Computed values

Q: What does r2SCAN + spin-orbit coupling give for electrons in BaGeB2S6 [P1]?
A: The Seebeck coefficient (1e+18 cm⁻³ doping, 300 K) is -626 μV/K, the Seebeck coefficient (1e+19 cm⁻³ doping, 300 K) is -428 μV/K, the Seebeck coefficient (1e+20 cm⁻³ doping, 300 K) is -235 μV/K and the Seebeck coefficient (1e+21 cm⁻³ doping, 300 K) is -79 μV/K.

Q: What does HSE06 + spin-orbit coupling give for mobile holes (h⁺) in Ba2PdO3 [Immm, #71]?
A: The Seebeck coefficient (1e+18 cm⁻³ doping, 300 K) is 628 μV/K, the Seebeck coefficient (1e+19 cm⁻³ doping, 300 K) is 430 μV/K, the Seebeck coefficient (1e+20 cm⁻³ doping, 300 K) is 232 μV/K and the Seebeck coefficient (1e+21 cm⁻³ doping, 300 K) is 51 μV/K.

Task: estimate the HSE06 + spin-orbit coupling result for electrons in ScAl2CON [R-3m].
Answer: Seebeck coefficient (1e+18 cm⁻³ doping, 300 K) -561 μV/K, Seebeck coefficient (1e+19 cm⁻³ doping, 300 K) -363 μV/K, Seebeck coefficient (1e+20 cm⁻³ doping, 300 K) -169 μV/K and Seebeck coefficient (1e+21 cm⁻³ doping, 300 K) -27 μV/K

Task: estimate the r2SCAN + spin-orbit coupling result for holes in NbCoSn [F-43m] (remark: The undoped crystal's own electrons and holes change the coefficient by 10 μV/K or more up to 10¹⁹ per cm³ at 900 K, and the second set's often at heavier doping and lower temperature too. Those values hang on the gap, and on giving electrons and holes the same relaxation time. HSE06 gives these bands a gap of 1.41 eV).
Answer: Seebeck coefficient (1e+18 cm⁻³ doping, 300 K) 726 μV/K, Seebeck coefficient (1e+19 cm⁻³ doping, 300 K) 528 μV/K, Seebeck coefficient (1e+20 cm⁻³ doping, 300 K) 333 μV/K and Seebeck coefficient (1e+21 cm⁻³ doping, 300 K) 157 μV/K

Task: estimate the r2SCAN + spin-orbit coupling result for mobile holes (h⁺) in La3Ga5SiO14 (LGS) [P3, #143] (remark: The holes are so heavy that they may hop rather than move in bands, which the calculation assumes).
Answer: Seebeck coefficient (1e+18 cm⁻³ doping, 300 K) 763 μV/K, Seebeck coefficient (1e+19 cm⁻³ doping, 300 K) 564 μV/K, Seebeck coefficient (1e+20 cm⁻³ doping, 300 K) 366 μV/K and Seebeck coefficient (1e+21 cm⁻³ doping, 300 K) 166 μV/K

Task: estimate the r2SCAN + spin-orbit coupling result for electrons in the conduction band of ordered Mg0.75Zn0.25S [P-43m, #215].
Answer: Seebeck coefficient (1e+18 cm⁻³ doping, 300 K) -324 μV/K, Seebeck coefficient (1e+19 cm⁻³ doping, 300 K) -144 μV/K and Seebeck coefficient (1e+20 cm⁻³ doping, 300 K) -39 μV/K

Q: What does HSE06 + spin-orbit coupling give for mobile holes (h⁺) in Zr(HPO3)2 (zirconium phosphite) [P-3, #147]?
A: The Seebeck coefficient (1e+18 cm⁻³ doping, 300 K) is 666 μV/K, the Seebeck coefficient (1e+19 cm⁻³ doping, 300 K) is 468 μV/K, the Seebeck coefficient (1e+20 cm⁻³ doping, 300 K) is 271 μV/K and the Seebeck coefficient (1e+21 cm⁻³ doping, 300 K) is 91 μV/K.

Q: What does HSE06 + spin-orbit coupling give for electrons in the conduction band of Sr3Si2As4 [C2/c, #15]?
A: The Seebeck coefficient (1e+18 cm⁻³ doping, 300 K) is -434 μV/K, the Seebeck coefficient (1e+19 cm⁻³ doping, 300 K) is -242 μV/K, the Seebeck coefficient (1e+20 cm⁻³ doping, 300 K) is -99 μV/K and the Seebeck coefficient (1e+21 cm⁻³ doping, 300 K) is -34 μV/K.

Task: estimate the HSE06 + spin-orbit coupling result for mobile holes (h⁺) in cubic double perovskite Rb2KBiF6.
Answer: Seebeck coefficient (1e+18 cm⁻³ doping, 300 K) 718 μV/K, Seebeck coefficient (1e+19 cm⁻³ doping, 300 K) 520 μV/K, Seebeck coefficient (1e+20 cm⁻³ doping, 300 K) 324 μV/K and Seebeck coefficient (1e+21 cm⁻³ doping, 300 K) 138 μV/K

Task: estimate the r2SCAN + spin-orbit coupling result for mobile holes (h⁺) in YO(NO3) (yttrium oxide nitrate) [Pcca, #54].
Answer: Seebeck coefficient (1e+18 cm⁻³ doping, 300 K) 771 μV/K, Seebeck coefficient (1e+19 cm⁻³ doping, 300 K) 573 μV/K, Seebeck coefficient (1e+20 cm⁻³ doping, 300 K) 375 μV/K and Seebeck coefficient (1e+21 cm⁻³ doping, 300 K) 178 μV/K

Q: What does r2SCAN + spin-orbit coupling give for electrons in the conduction band of ordered Cd0.25Zn0.75O [Pmn2_1, #31] (remark: The undoped crystal's own electrons and holes change the coefficient by 10 μV/K or more up to 10¹⁸ per cm³ at 900 K, and the second set's often at heavier doping and lower temperature too. Those values hang on the gap, and on giving electrons and holes the same relaxation time. r2SCAN usually makes a gap too narrow. HSE06 gives these bands a gap of 1.98 eV)?
A: The Seebeck coefficient (1e+18 cm⁻³ doping, 300 K) is -258 μV/K, the Seebeck coefficient (1e+19 cm⁻³ doping, 300 K) is -98 μV/K and the Seebeck coefficient (1e+20 cm⁻³ doping, 300 K) is -29 μV/K.

Q: What does r2SCAN + spin-orbit coupling give for mobile holes (h⁺) in ordered In0.25Ga1.75O3 [P-1, #2]?
A: The Seebeck coefficient (1e+18 cm⁻³ doping, 300 K) is 746 μV/K, the Seebeck coefficient (1e+19 cm⁻³ doping, 300 K) is 548 μV/K, the Seebeck coefficient (1e+20 cm⁻³ doping, 300 K) is 350 μV/K and the Seebeck coefficient (1e+21 cm⁻³ doping, 300 K) is 160 μV/K.

Task: estimate the r2SCAN + spin-orbit coupling result for electrons in the conduction band of thortveitite-type scandium digermanate.
Answer: Seebeck coefficient (1e+18 cm⁻³ doping, 300 K) -625 μV/K, Seebeck coefficient (1e+19 cm⁻³ doping, 300 K) -427 μV/K, Seebeck coefficient (1e+20 cm⁻³ doping, 300 K) -236 μV/K and Seebeck coefficient (1e+21 cm⁻³ doping, 300 K) -90 μV/K

Task: estimate the r2SCAN + spin-orbit coupling result for mobile holes (h⁺) in ordered Mg0.75Zn0.25Te [P-43m, #215].
Answer: Seebeck coefficient (1e+18 cm⁻³ doping, 300 K) 529 μV/K, Seebeck coefficient (1e+19 cm⁻³ doping, 300 K) 333 μV/K, Seebeck coefficient (1e+20 cm⁻³ doping, 300 K) 153 μV/K and Seebeck coefficient (1e+21 cm⁻³ doping, 300 K) 46 μV/K

Q: What does r2SCAN + spin-orbit coupling give for electrons in the conduction band of LiBeN [P2_1/c, #14]?
A: The Seebeck coefficient (1e+18 cm⁻³ doping, 300 K) is -429 μV/K, the Seebeck coefficient (1e+19 cm⁻³ doping, 300 K) is -236 μV/K and the Seebeck coefficient (1e+20 cm⁻³ doping, 300 K) is -81 μV/K.

Task: estimate the r2SCAN + spin-orbit coupling result for mobile holes (h⁺) in Si7C [P-43m, #215] (remark: The undoped crystal's own electrons and holes change the coefficient by 10 μV/K or more up to 10²⁰ per cm³ at 300 K, up to 10²⁰ at 600 K and up to 10²⁰ at 900 K, and the second set's often at heavier doping and lower temperature too. Those values hang on the overlap, and on giving electrons and holes the same relaxation time. r2SCAN can close a real gap. HSE06 gives these bands a gap of 0.20 eV).
Answer: Seebeck coefficient (1e+18 cm⁻³ doping, 300 K) 40 μV/K, Seebeck coefficient (1e+19 cm⁻³ doping, 300 K) 44 μV/K, Seebeck coefficient (1e+20 cm⁻³ doping, 300 K) 65 μV/K and Seebeck coefficient (1e+21 cm⁻³ doping, 300 K) 39 μV/K

Task: estimate the HSE06 + spin-orbit coupling result for holes in GaVO4 [C2/m].
Answer: Seebeck coefficient (1e+18 cm⁻³ doping, 300 K) 716 μV/K, Seebeck coefficient (1e+19 cm⁻³ doping, 300 K) 518 μV/K, Seebeck coefficient (1e+20 cm⁻³ doping, 300 K) 323 μV/K and Seebeck coefficient (1e+21 cm⁻³ doping, 300 K) 146 μV/K

Task: estimate the HSE06 + spin-orbit coupling result for electrons in the conduction band of TiSnO4 [Cmmm, #65].
Answer: Seebeck coefficient (1e+18 cm⁻³ doping, 300 K) -441 μV/K, Seebeck coefficient (1e+19 cm⁻³ doping, 300 K) -248 μV/K, Seebeck coefficient (1e+20 cm⁻³ doping, 300 K) -91 μV/K and Seebeck coefficient (1e+21 cm⁻³ doping, 300 K) -25 μV/K

Task: estimate the HSE06 result for mobile holes (h⁺) in Tb2O2Te (terbium oxide telluride) [I4/mmm, #139].
Answer: Seebeck coefficient (1e+18 cm⁻³ doping, 300 K) 614 μV/K, Seebeck coefficient (1e+19 cm⁻³ doping, 300 K) 416 μV/K, Seebeck coefficient (1e+20 cm⁻³ doping, 300 K) 221 μV/K and Seebeck coefficient (1e+21 cm⁻³ doping, 300 K) 55 μV/K

Q: What does r2SCAN + spin-orbit coupling give for electrons in the conduction band of Ba(PF6)2 (barium hexafluorophosphate) [P-4m2, #115]?
A: The Seebeck coefficient (1e+18 cm⁻³ doping, 300 K) is -438 μV/K, the Seebeck coefficient (1e+19 cm⁻³ doping, 300 K) is -245 μV/K and the Seebeck coefficient (1e+20 cm⁻³ doping, 300 K) is -87 μV/K.

Task: estimate the HSE06 + spin-orbit coupling result for mobile holes (h⁺) in HfCoAs [Pnma, #62].
Answer: Seebeck coefficient (1e+18 cm⁻³ doping, 300 K) -39 μV/K, Seebeck coefficient (1e+19 cm⁻³ doping, 300 K) -36 μV/K, Seebeck coefficient (1e+20 cm⁻³ doping, 300 K) -3 μV/K and Seebeck coefficient (1e+21 cm⁻³ doping, 300 K) 64 μV/K

Task: estimate the HSE06 + spin-orbit coupling result for mobile holes (h⁺) in InSbS [Cm, #8].
Answer: Seebeck coefficient (1e+18 cm⁻³ doping, 300 K) 506 μV/K, Seebeck coefficient (1e+19 cm⁻³ doping, 300 K) 309 μV/K, Seebeck coefficient (1e+20 cm⁻³ doping, 300 K) 122 μV/K and Seebeck coefficient (1e+21 cm⁻³ doping, 300 K) 27 μV/K

Q: What does r2SCAN + spin-orbit coupling give for electrons in the conduction band of Pb2PdCl6 [P2_1/c, #14] (remark: The undoped crystal's own electrons and holes change the coefficient by 10 μV/K or more up to 10¹⁸ per cm³ at 900 K, and the second set's often at heavier doping and lower temperature too. Those values hang on the gap, and on giving electrons and holes the same relaxation time. r2SCAN usually makes a gap too narrow. HSE06 gives these bands a gap of 2.83 eV; The electrons are so heavy that they may hop rather than move in bands, which the calculation assumes)?
A: The Seebeck coefficient (1e+18 cm⁻³ doping, 300 K) is -741 μV/K, the Seebeck coefficient (1e+19 cm⁻³ doping, 300 K) is -542 μV/K, the Seebeck coefficient (1e+20 cm⁻³ doping, 300 K) is -344 μV/K and the Seebeck coefficient (1e+21 cm⁻³ doping, 300 K) is -148 μV/K.

Task: estimate the r2SCAN + spin-orbit coupling result for electrons in the conduction band of LuBiO3 [C2/c, #15].
Answer: Seebeck coefficient (1e+18 cm⁻³ doping, 300 K) -460 μV/K, Seebeck coefficient (1e+19 cm⁻³ doping, 300 K) -266 μV/K, Seebeck coefficient (1e+20 cm⁻³ doping, 300 K) -103 μV/K and Seebeck coefficient (1e+21 cm⁻³ doping, 300 K) -44 μV/K